Calculated properties

With transition-state theory on optB88-vdW//r2SCAN+rVV10, we obtain for the reaction Mo(cht)(CO)2* + H2 → Mo(cht)(CO)2(H2) (which leaves the surface) on amorphous HfO2 with 6.7 OH per nm², carrying the product of Mo(cht)(CO)3 → Mo(cht)(CO)2* + CO (1.19 nm² cell, gas at 10 Pa) (remark: not checked against measurements; one patch of a glass that a learned potential made; the precursor's own reaction is doubtful; the reference surface relaxed to a lower form; the surface rearranged as it relaxed) an Arrhenius activation energy for desorption of the gaseous product at 250 °C of 1.01 eV and a log10(k_des/s⁻¹) of the gaseous product at 250 °C of 8.0.
With rev-vdW-DF2//r2SCAN+rVV10, we obtain for the reaction WF6 → WF5* + F* on clean (110) facet of W (1.13 nm² periodic slab model) (remark: not checked against measurements) a reaction energy to the adsorbed products, relative to the separated reactants of -3.03 eV.
Calculations on the reaction C5H14NSi* → CH2* + C4H12NSi* at a full inhibitor layer of (dimethylamino)trimethylsilane (bound by SiMe3(NMe2) → SiC5H14N* + ½ H2; 1.9 per nm²) on clean (110) facet of Cu (1.08 nm² periodic slab model) with r2SCAN+rVV10 (remark: the saddle may be that of another motion) yield a partial charge of the reacting Si atom at the transition state from Bader analysis of 2.12 e, a partial charge of the reacting C atom at the transition state from Bader analysis of -0.56 e and a partial charge of the reacting N atom at the transition state from Bader analysis of -1.39 e.
Calculations on the reaction [C8H17S]* + HfCp(NMe2)3 → NMe2* + [C8H17S]Hf(C5H5)(NMe2)2 (HfCp(NMe2)3 = (cyclopentadienyl)tris(dimethylamido)hafnium) at a full inhibitor layer of 1-octanethiol (bound by OctSH → C8H17S* + ½ H2; 5.7 per nm²), less one molecule per cell, on clean (0001) facet of Ru (1.57 nm² periodic slab, gas held at 10 Pa) with transition-state theory on rev-vdW-DF2//r2SCAN+rVV10 (remark: not checked against measurements; from a constrained structure, not a true saddle; the reference layer relaxed to a lower form; with estimated vibrations) yield a log10 k_fwd (k_fwd in s⁻¹, adsorbed reactant) at 250 °C of -47.8.
With r2SCAN+rVV10, we obtain for the reaction Ge-H* + MoF6 → Ge-F* + MoHF5 on H-terminated Ge(100)-(2×1), one H per surface dimer atom (1.28 nm² periodic slab model) a r(Ge–F) for the bond formed, product structure of 1.76 Å.
Calculations on the reaction AlH3(NMe3) → AlH2(NMe3)* + H* (AlH3(NMe3) = trihydrido(trimethylamine)aluminium) on bare TiN(100) (1.16 nm² cell) with r2SCAN+rVV10 (remark: its electronic state is in doubt) yield a partial charge of the reacting Ti atom at the transition state from Bader analysis of 1.81 e, a partial charge of the reacting Al atom at the transition state from Bader analysis of 2.39 e and a partial charge of the reacting H atom at the transition state from Bader analysis of -0.57 e.
Calculations on H2 adsorbed on methylated amorphous SiO2 (a model of SiOCH), with 2.8 Si-CH3 and 1.4 OH per nm², carrying the product of O-H* + Mo(PhEt)2 → O-Mo(PhEt)(PhEt·H)* (1.45 nm² cell) with HSE06-D3(BJ)//r2SCAN+rVV10 (remark: not checked against measurements; one patch of a glass that a learned potential made; the precursor's own reaction is doubtful; the slab may have a lower form) yield an E_ads of the molecule (negative = bound) of -0.09 eV.
Calculations on the reaction O-H* + MoO2(acac)2 → O-MoO2(acac)* + Hacac (MoO2(acac)2 = bis(acetylacetonato)dioxomolybdenum) at a full inhibitor layer of bis(dimethylamino)dimethylsilane (bound by SiMe2(NMe2)2 + H* → SiC4H12N* + C2H7N; 1.8 per nm²) on amorphous Al2O3 with 7.2 OH per nm² (1.11 nm² cell, gas at 10 Pa) with transition-state theory on r2SCAN+rVV10 (remark: not checked against measurements; a higher saddle may lie on the way; an unconfirmed saddle; crowded by its periodic images; one patch of a glass that a learned potential made; the slab has a lower form; with estimated vibrations) yield an Arrhenius activation energy of the reaction from the adsorbed state at 250 °C of 0.80 eV, a log10 of the forward prefactor in s⁻¹ at 250 °C, with the adsorbed state as the initial state of 10.1 and a log10 k_fwd (k_fwd in s⁻¹, adsorbed reactant) at 250 °C of 2.3.
Calculations on the reaction Hf(NMe2)4 → C8H23HfN4* + H* (by C-H scission; Hf(NMe2)4 = tetrakis(dimethylamido)hafnium) at a full inhibitor layer of (dimethylamino)trimethylsilane (bound by SiMe3(NMe2) → SiC5H14N* + ½ H2; 2.0 per nm²), less one molecule per cell, on clean (111) facet of Rh (0.99 nm² periodic slab, gas held at 10 Pa) with transition-state theory on r2SCAN+rVV10 (remark: not checked against measurements; assumes that the H is carried off; r2SCAN+rVV10's magnetism here may be an artefact; with estimated vibrations) yield a log10(net TOF / s⁻¹) at 150 °C, without competing reactions of 3.7, a log10(net TOF / s⁻¹) at 250 °C, without competing reactions of 1.9 and a log10(net TOF / s⁻¹) at 350 °C, without competing reactions of 0.5.
With r2SCAN+rVV10, we obtain for a full inhibitor layer of bis(dimethylamino)dimethylsilane (bound by SiMe2(NMe2)2 + H* → SiC4H12N* + C2H7N) on amorphous MoO₃ with an OH density of 4.1 nm⁻², as a model of native Mo oxide (1.46 nm² periodic slab, molecular surface concentration 2.0 nm⁻²) (remark: one patch of a glass that a learned potential made; this layer may not form) a highest occupied state of the slab referenced to the vacuum level of -5.06 eV and an E_CBM − E_vac of the slab of -4.67 eV.